Computed values

formula  space group  system  theory  remark  result
Mg3O4Zn  Pm-3m  +1.6% biaxial strain in the (001) plane  SCAN  -  strain energy 4.532 meV per atom; average in-plane stress (tensile positive) 5.179 GPa
PPt2  P4/nmm  -  SevenNet-l3i5 (machine-learned potential)  doubtful: it relaxed to a cell whose proportions differ from the given one's by over 8%  V/N 16 Å3/atom